Calculated properties

Formula & Case & Theory & Remark & Result \\
\hline
(2×1)-reconstructed Si(100) surface with each dimer atom capped by one Cl & surface Si atom (bonded to Cl and 3 Si, and to N of the adsorbate; 1.8 Å below the adsorbate-free surface's top heavy atom) beside intact adsorbed BuNH2, areal coverage of 0.85 per square nanometer & r2SCAN ΔSCF on r2SCAN+rVV10 geometries & - & core-level Si 2p3/2 binding energy (from the vacuum level of the adsorbate-free surface, calibrated to one measured line) 106.17 eV; core-level Si 2p3/2 binding-energy shift (relative to the substrate's own line) 1.24 eV; initial-state part of the Si 2p3/2 shift (relative to the substrate's own line) 1.05 eV; final-state (screening) part of the Si 2p3/2 shift (relative to the substrate's own line) 0.19 eV \\
α-cristobalite SiO2(101) with 4.9 single silanols per nm² & surface Si atom (bonded to 3 O, and to F of the adsorbate; 1.8 Å below the adsorbate-free surface's top heavy atom) beside reacted ClF3 (split into ClF2HO (with OH from the slab, with no bond to the surface) and F (on Si)), coverage 0.61 per nm² & PBEsol ΔSCF on r2SCAN+rVV10 geometries & its lab check passed, but had no case like this; other products may be lower & core-level Si 2p3/2 binding energy (from the vacuum level of the adsorbate-free surface, calibrated to one measured line) 108.83 eV; core-level Si 2p3/2 binding-energy shift (relative to the substrate's own line) 0.43 eV \\